{"compound": "Zr3Ga", "space_group": "I-4", "method": "r²SCAN", "remark": "the magnetic order is undecided", "net magnetic moment [μB per atom]": 0.14}
{"compound": "RhIrO4", "space_group": "P21/c", "method": "GGA-PBEsol", "net magnetic moment [μB per atom]": 0.00}
{"compound": "Na2LiF3", "space_group": "P-3m1", "method": "GGA-PBEsol", "net magnetic moment [μB per atom]": 0.00}
{"compound": "SrMg5As4", "space_group": "P2/m", "method": "r²SCAN+rVV10", "net magnetic moment [μB per atom]": 0.00}
{"compound": "LiZn2", "space_group": "Cmcm", "method": "r²SCAN", "net magnetic moment [μB per atom]": 0.00}
{"compound": "K2Zn2O(SO4)2", "space_group": "I4", "method": "r²SCAN+rVV10", "net magnetic moment [μB per atom]": 0.00}
{"compound": "ScHfI6", "space_group": "R-3", "method": "r²SCAN+rVV10", "net magnetic moment [μB per atom]": 0.00}
{"compound": "K2TlInTe4", "space_group": "I-42m", "method": "r²SCAN+rVV10", "net magnetic moment [μB per atom]": 0.00}